Computed values

rhombohedral Sr<sub>2</sub>CuO<sub>2</sub>At in R-3m, No. 166, neutral V<sub>At</sub> defect, 42-atom cell
functional: r2SCAN
average nearest-neighbor outward relaxation at the defect site: -0.022 Å
greatest distance moved by any host atom: 0.051 Å

A-site-ordered perovskite LaFe<sub>4</sub>Cu<sub>3</sub>O<sub>12</sub>, neutral Cu<sub>Fe</sub> defect, 40-atom cell
functional: r2SCAN
remark: doubtful
average nearest-neighbor outward relaxation at the defect site: 0.068 Å
greatest distance moved by any host atom: 0.076 Å

orthorhombic TaNb<sub>2</sub>WP<sub>4</sub> in Pmm2, No. 25, neutral Nb<sub>W</sub> defect, 32-atom cell
functional: r2SCAN
average nearest-neighbor outward relaxation at the defect site: 0.029 Å
greatest distance moved by any host atom: 0.031 Å

monoclinic Ni<sub>3</sub>GeSi<sub>2</sub> in P2<sub>1</sub>/m, No. 11, neutral V<sub>Ge</sub> defect, 24-atom cell
functional: r2SCAN
average nearest-neighbor outward relaxation at the defect site: -0.014 Å
greatest distance moved by any host atom: 0.229 Å